Computed values

MoFePt$_2$ (P4/mmm) was studied in AM05, where its density of states within about 0.4 eV of the Fermi energy equals 0.741 states/eV per atom, its spin polarisation in the vicinity of the Fermi level equals -26.34 % and its largest atomic spin magnetic moment equals 2.902 Bohr magnetons.